Computed values

According to DFT-r2SCAN, Ge3 O8 Ti1 (#65) (temperature: 300) has a lattice thermal conductivity along the most conductive direction at room temperature (BTE, r2SCAN) of 29.40 W/(m K), an isotopically pure average lattice thermal conductivity at room temperature (r2SCAN, BTE) of 24.34 W/(m K), a 4ph scattering rate Γ_4ph normalised by the total rate for heat-carrying modes at room temperature (BTE with r2SCAN force constants) of 3.7 %, a Λ50 at room temperature (phonon BTE, r2SCAN) of 45.5 nm, a κ_lat along the a axis at room temperature from the phonon Boltzmann equation in r2SCAN of 20.94 W/(m K) and a r2SCAN lattice thermal conductivity κL in the b direction at room temperature from the phonon Boltzmann equation of 20.70 W/(m K).
According to DFT-r2SCAN, BaPo (barium polonide) (#225) (temperature: 300) has a lattice thermal conductivity along the most conductive direction at room temperature (BTE, r2SCAN) of 5.59 W/(m K), an isotopically pure average lattice thermal conductivity at room temperature (r2SCAN, BTE) of 5.60 W/(m K), a 4ph scattering rate Γ_4ph normalised by the total rate for heat-carrying modes at room temperature (BTE with r2SCAN force constants) of 18.6 %, a Λ50 at room temperature (phonon BTE, r2SCAN) of 31.1 nm, a κ_lat along the a axis at room temperature from the phonon Boltzmann equation in r2SCAN of 5.59 W/(m K) and a r2SCAN lattice thermal conductivity κL in the b direction at room temperature from the phonon Boltzmann equation of 5.59 W/(m K).
At the DFT-r2SCAN level, O4 Pt1 Ti1 (#62) (temperature: 300) shows a lattice thermal conductivity along the most conductive direction at room temperature (BTE, r2SCAN) of 21.60 W/(m K), an isotopically pure average lattice thermal conductivity at room temperature (r2SCAN, BTE) of 10.20 W/(m K), a 4ph scattering rate Γ_4ph normalised by the total rate for heat-carrying modes at room temperature (BTE with r2SCAN force constants) of 12.0 %, a Λ50 at room temperature (phonon BTE, r2SCAN) of 47.1 nm, a κ_lat along the a axis at room temperature from the phonon Boltzmann equation in r2SCAN of 7.12 W/(m K) and a r2SCAN lattice thermal conductivity κL in the b direction at room temperature from the phonon Boltzmann equation of 21.60 W/(m K).
At the DFT-r2SCAN level, Al2 As3 Ga1 (#156) (temperature: 300) shows a lattice thermal conductivity along the most conductive direction at room temperature (BTE, r2SCAN) of 50.71 W/(m K), an isotopically pure average lattice thermal conductivity at room temperature (r2SCAN, BTE) of 46.86 W/(m K), a 4ph scattering rate Γ_4ph normalised by the total rate for heat-carrying modes at room temperature (BTE with r2SCAN force constants) of 10.4 %, a Λ50 at room temperature (phonon BTE, r2SCAN) of 211.6 nm, a κ_lat along the a axis at room temperature from the phonon Boltzmann equation in r2SCAN of 50.71 W/(m K) and a r2SCAN lattice thermal conductivity κL in the b direction at room temperature from the phonon Boltzmann equation of 50.71 W/(m K).
As measured, AlF3 (phase not stated) has a thermal conductivity of 0.31 W/(m K) (cross-plane, 0.194-0.544 um film on sapphire). At the DFT-r2SCAN level, AlF3 (aluminium trifluoride) (#204) (temperature: 300, grain: 20) shows a lattice thermal conductivity along the most conductive direction at room temperature (BTE, r2SCAN) of 15.19 W/(m K), an isotopically pure average lattice thermal conductivity at room temperature (r2SCAN, BTE) of 15.19 W/(m K), a 4ph scattering rate Γ_4ph normalised by the total rate for heat-carrying modes at room temperature (BTE with r2SCAN force constants) of 6.3 %, a Λ50 at room temperature (phonon BTE, r2SCAN) of 9.5 nm, a κ_lat along the a axis at room temperature from the phonon Boltzmann equation in r2SCAN of 15.19 W/(m K) and a r2SCAN lattice thermal conductivity κL in the b direction at room temperature from the phonon Boltzmann equation of 15.19 W/(m K).
At the DFT-r2SCAN level, BaSnGe (Pnma) (temperature: 300) shows a lattice thermal conductivity along the most conductive direction at room temperature (BTE, r2SCAN) of 0.96 W/(m K), an isotopically pure average lattice thermal conductivity at room temperature (r2SCAN, BTE) of 0.76 W/(m K), a 4ph scattering rate Γ_4ph normalised by the total rate for heat-carrying modes at room temperature (BTE with r2SCAN force constants) of 14.1 %, a Λ50 at room temperature (phonon BTE, r2SCAN) of 14.6 nm, a κ_lat along the a axis at room temperature from the phonon Boltzmann equation in r2SCAN of 0.62 W/(m K) and a r2SCAN lattice thermal conductivity κL in the b direction at room temperature from the phonon Boltzmann equation of 0.96 W/(m K).
Experimentally, Bi1 Sb1 Te3 (R-3m) has a thermal conductivity of 0.6 W/(m K) (single crystal, in the basal plane, 298 K, lattice part, p-type). At the r2SCAN+rVV10 level, Bi1 Sb1 Te3 (#11) (temperature: 300) shows a lattice thermal conductivity along the most conductive direction at room temperature (BTE, r2SCAN) of 1.85 W/(m K), an isotopically pure average lattice thermal conductivity at room temperature (r2SCAN, BTE) of 1.33 W/(m K), a 4ph scattering rate Γ_4ph normalised by the total rate for heat-carrying modes at room temperature (BTE with r2SCAN force constants) of 8.1 %, a Λ50 at room temperature (phonon BTE, r2SCAN) of 28.2 nm, a κ_lat along the a axis at room temperature from the phonon Boltzmann equation in r2SCAN of 1.60 W/(m K) and a r2SCAN lattice thermal conductivity κL in the b direction at room temperature from the phonon Boltzmann equation of 1.85 W/(m K).
In experiments on GaN (wurtzite, P63mc), the thermal conductivity is 215 W/(m K) (in the basal plane, low defect density, natural isotopes). At the DFT-r2SCAN level, 4H-GaN (P63mc) (temperature: 300) shows a lattice thermal conductivity along the most conductive direction at room temperature (BTE, r2SCAN) of 184.32 W/(m K), an isotopically pure average lattice thermal conductivity at room temperature (r2SCAN, BTE) of 244.47 W/(m K), a 4ph scattering rate Γ_4ph normalised by the total rate for heat-carrying modes at room temperature (BTE with r2SCAN force constants) of 5.2 %, a Λ50 at room temperature (phonon BTE, r2SCAN) of 285.4 nm, a κ_lat along the a axis at room temperature from the phonon Boltzmann equation in r2SCAN of 184.32 W/(m K) and a r2SCAN lattice thermal conductivity κL in the b direction at room temperature from the phonon Boltzmann equation of 184.32 W/(m K).
According to DFT-r2SCAN, In6S7 (hexaindium heptasulfide) (#11) has a lattice thermal conductivity along the most conductive direction at room temperature (BTE, r2SCAN) of 1.03 W/(m K).
According to DFT-r2SCAN, Ga1 Ge1 Li1 P2 S2 Zn1 (#113) has a lattice thermal conductivity along the most conductive direction at room temperature (BTE, r2SCAN) of 18.23 W/(m K).
According to r2SCAN+rVV10, Be1 Na1 P1 (#187) (temperature: 300) has a lattice thermal conductivity along the most conductive direction at room temperature (BTE, r2SCAN) of 18.81 W/(m K), an isotopically pure average lattice thermal conductivity at room temperature (r2SCAN, BTE) of 14.61 W/(m K), a 4ph scattering rate Γ_4ph normalised by the total rate for heat-carrying modes at room temperature (BTE with r2SCAN force constants) of 27.0 %, a Λ50 at room temperature (phonon BTE, r2SCAN) of 18.9 nm, a κ_lat along the a axis at room temperature from the phonon Boltzmann equation in r2SCAN of 18.81 W/(m K) and a r2SCAN lattice thermal conductivity κL in the b direction at room temperature from the phonon Boltzmann equation of 18.81 W/(m K).
According to DFT-r2SCAN, RbMoBr4 (P21/c) (temperature: 300) (remark: without scattering by spins) has a lattice thermal conductivity along the most conductive direction at room temperature (BTE, r2SCAN) of 0.35 W/(m K), an isotopically pure average lattice thermal conductivity at room temperature (r2SCAN, BTE) of 0.26 W/(m K), a κ_lat along the a axis at room temperature from the phonon Boltzmann equation in r2SCAN of 0.20 W/(m K), a r2SCAN lattice thermal conductivity κL in the b direction at room temperature from the phonon Boltzmann equation of 0.35 W/(m K) and a κL,c(300 K) from DFT (r2SCAN) + phonon BTE of 0.18 W/(m K).
At the r2SCAN+rVV10 level, ordered Ga0.2Al0.8Sb (#44) shows a lattice thermal conductivity along the most conductive direction at room temperature (BTE, r2SCAN) of 41.49 W/(m K).
At the r2SCAN+rVV10 level, SbAsTe3 (C2/m) (temperature: 300) shows a lattice thermal conductivity along the most conductive direction at room temperature (BTE, r2SCAN) of 1.82 W/(m K), an isotopically pure average lattice thermal conductivity at room temperature (r2SCAN, BTE) of 1.17 W/(m K), a 4ph scattering rate Γ_4ph normalised by the total rate for heat-carrying modes at room temperature (BTE with r2SCAN force constants) of 8.4 %, a Λ50 at room temperature (phonon BTE, r2SCAN) of 13.3 nm, a κ_lat along the a axis at room temperature from the phonon Boltzmann equation in r2SCAN of 0.67 W/(m K) and a r2SCAN lattice thermal conductivity κL in the b direction at room temperature from the phonon Boltzmann equation of 1.82 W/(m K).
According to DFT-r2SCAN, AgBeAlO3 (P3m1) (temperature: 300, grain: 20) has a lattice thermal conductivity along the most conductive direction at room temperature (BTE, r2SCAN) of 60.78 W/(m K), an isotopically pure average lattice thermal conductivity at room temperature (r2SCAN, BTE) of 49.31 W/(m K), a 4ph scattering rate Γ_4ph normalised by the total rate for heat-carrying modes at room temperature (BTE with r2SCAN force constants) of 8.6 %, a Λ50 at room temperature (phonon BTE, r2SCAN) of 37.0 nm, a κ_lat along the a axis at room temperature from the phonon Boltzmann equation in r2SCAN of 60.78 W/(m K) and a r2SCAN lattice thermal conductivity κL in the b direction at room temperature from the phonon Boltzmann equation of 60.78 W/(m K).
According to r2SCAN+rVV10, Be1 I4 Sr1 (#62) (temperature: 300) has a lattice thermal conductivity along the most conductive direction at room temperature (BTE, r2SCAN) of 0.34 W/(m K), an isotopically pure average lattice thermal conductivity at room temperature (r2SCAN, BTE) of 0.30 W/(m K), a 4ph scattering rate Γ_4ph normalised by the total rate for heat-carrying modes at room temperature (BTE with r2SCAN force constants) of 18.7 %, a Λ50 at room temperature (phonon BTE, r2SCAN) of 2.7 nm, a κ_lat along the a axis at room temperature from the phonon Boltzmann equation in r2SCAN of 0.28 W/(m K) and a r2SCAN lattice thermal conductivity κL in the b direction at room temperature from the phonon Boltzmann equation of 0.34 W/(m K).
At the DFT-r2SCAN level, TaBO4 (I41/amd) (temperature: 300) shows a lattice thermal conductivity along the most conductive direction at room temperature (BTE, r2SCAN) of 52.07 W/(m K), an isotopically pure average lattice thermal conductivity at room temperature (r2SCAN, BTE) of 46.35 W/(m K), a 4ph scattering rate Γ_4ph normalised by the total rate for heat-carrying modes at room temperature (BTE with r2SCAN force constants) of 2.1 %, a Λ50 at room temperature (phonon BTE, r2SCAN) of 187.3 nm, a κ_lat along the a axis at room temperature from the phonon Boltzmann equation in r2SCAN of 43.24 W/(m K) and a r2SCAN lattice thermal conductivity κL in the b direction at room temperature from the phonon Boltzmann equation of 43.24 W/(m K).
At the DFT-r2SCAN level, Cu1 Li2 S2 Se2 V1 (#35) shows a lattice thermal conductivity along the most conductive direction at room temperature (BTE, r2SCAN) of 10.19 W/(m K).
At the DFT-r2SCAN level, LiAlS2 (lithium aluminum disulfide) (#115) (temperature: 300) shows a lattice thermal conductivity along the most conductive direction at room temperature (BTE, r2SCAN) of 47.27 W/(m K), an isotopically pure average lattice thermal conductivity at room temperature (r2SCAN, BTE) of 38.38 W/(m K), a 4ph scattering rate Γ_4ph normalised by the total rate for heat-carrying modes at room temperature (BTE with r2SCAN force constants) of 11.0 %, a Λ50 at room temperature (phonon BTE, r2SCAN) of 79.1 nm, a κ_lat along the a axis at room temperature from the phonon Boltzmann equation in r2SCAN of 47.27 W/(m K) and a r2SCAN lattice thermal conductivity κL in the b direction at room temperature from the phonon Boltzmann equation of 47.27 W/(m K).
According to DFT-r2SCAN, O4 Pt1 Sn1 (#87) (temperature: 300) has a lattice thermal conductivity along the most conductive direction at room temperature (BTE, r2SCAN) of 58.01 W/(m K), an isotopically pure average lattice thermal conductivity at room temperature (r2SCAN, BTE) of 26.69 W/(m K), a 4ph scattering rate Γ_4ph normalised by the total rate for heat-carrying modes at room temperature (BTE with r2SCAN force constants) of 5.0 %, a Λ50 at room temperature (phonon BTE, r2SCAN) of 138.9 nm, a κ_lat along the a axis at room temperature from the phonon Boltzmann equation in r2SCAN of 9.48 W/(m K) and a r2SCAN lattice thermal conductivity κL in the b direction at room temperature from the phonon Boltzmann equation of 9.48 W/(m K).
According to DFT-r2SCAN, BaSm2PtO5 (P4/mbm) (temperature: 300) has a lattice thermal conductivity along the most conductive direction at room temperature (BTE, r2SCAN) of 3.67 W/(m K), an isotopically pure average lattice thermal conductivity at room temperature (r2SCAN, BTE) of 3.18 W/(m K), a 4ph scattering rate Γ_4ph normalised by the total rate for heat-carrying modes at room temperature (BTE with r2SCAN force constants) of 11.0 %, a Λ50 at room temperature (phonon BTE, r2SCAN) of 11.4 nm, a κ_lat along the a axis at room temperature from the phonon Boltzmann equation in r2SCAN of 2.90 W/(m K) and a r2SCAN lattice thermal conductivity κL in the b direction at room temperature from the phonon Boltzmann equation of 2.90 W/(m K).
According to r2SCAN+rVV10, Al3 K2 Na1 Sn15 (#1) (temperature: 300) has a lattice thermal conductivity along the most conductive direction at room temperature (BTE, r2SCAN) of 0.68 W/(m K), an isotopically pure average lattice thermal conductivity at room temperature (r2SCAN, BTE) of 0.58 W/(m K), a 4ph scattering rate Γ_4ph normalised by the total rate for heat-carrying modes at room temperature (BTE with r2SCAN force constants) of 30.4 %, a Λ50 at room temperature (phonon BTE, r2SCAN) of 15.4 nm, a κ_lat along the a axis at room temperature from the phonon Boltzmann equation in r2SCAN of 0.55 W/(m K) and a r2SCAN lattice thermal conductivity κL in the b direction at room temperature from the phonon Boltzmann equation of 0.61 W/(m K).
At the DFT-r2SCAN level, NbBO4 (I41/amd) (temperature: 300) shows a lattice thermal conductivity along the most conductive direction at room temperature (BTE, r2SCAN) of 46.22 W/(m K), an isotopically pure average lattice thermal conductivity at room temperature (r2SCAN, BTE) of 38.65 W/(m K), a 4ph scattering rate Γ_4ph normalised by the total rate for heat-carrying modes at room temperature (BTE with r2SCAN force constants) of 2.2 %, a Λ50 at room temperature (phonon BTE, r2SCAN) of 109.2 nm, a κ_lat along the a axis at room temperature from the phonon Boltzmann equation in r2SCAN of 34.60 W/(m K) and a r2SCAN lattice thermal conductivity κL in the b direction at room temperature from the phonon Boltzmann equation of 34.60 W/(m K).
At the DFT-r2SCAN level, La2O2Te (lanthanum oxytelluride) (#164) (temperature: 300) shows a lattice thermal conductivity along the most conductive direction at room temperature (BTE, r2SCAN) of 8.99 W/(m K), an isotopically pure average lattice thermal conductivity at room temperature (r2SCAN, BTE) of 8.08 W/(m K), a 4ph scattering rate Γ_4ph normalised by the total rate for heat-carrying modes at room temperature (BTE with r2SCAN force constants) of 6.0 %, a Λ50 at room temperature (phonon BTE, r2SCAN) of 34.8 nm, a κ_lat along the a axis at room temperature from the phonon Boltzmann equation in r2SCAN of 7.44 W/(m K) and a r2SCAN lattice thermal conductivity κL in the b direction at room temperature from the phonon Boltzmann equation of 7.44 W/(m K).